Calculated properties

trigonal NbO₂F (niobium dioxyfluoride) (P3₁21), ISPIN = 1 by r2SCAN+rVV10 → enthalpy of formation -3.1 eV per atom
tetragonal BaFe₂P₄ (I4/mmm) by r²SCAN → enthalpy of formation -0.6 eV per atom
cubic AlCrF₆ (Fm-3m) by r2SCAN+U+rVV10 → enthalpy of formation -3.4 eV per atom
NbReNi2B2 (Pmn21) by GGA-PBE → enthalpy of formation -0.4 eV per atom
rhombohedral BiCs₄IO₃ (R3m) by r2SCANh → enthalpy of formation -1.3 eV per atom
LaTiRuO6 (P42/m) by r²SCAN → enthalpy of formation -2.6 eV per atom
hexagonal PtB (platinum monoboride) (P6₃/mmc) by GGA-PBE → enthalpy of formation 0.1 eV per atom
monoclinic AsCrTe₃ (C2/m) by r2SCAN+rVV10 → enthalpy of formation -0.2 eV per atom
Cu3Ru4O12 (Im-3) by r²SCAN → enthalpy of formation -1.0 eV per atom
La2Rh2CdH5 (P4/mbm) by r2SCAN+D4 → enthalpy of formation -0.5 eV per atom
CsRb2TlSe2 (Pmn21) by r2SCAN+rVV10 → enthalpy of formation -1.1 eV per atom
tetragonal CsFeO₄Tl₄ (I-4) by GGA-PBE → enthalpy of formation -0.8 eV per atom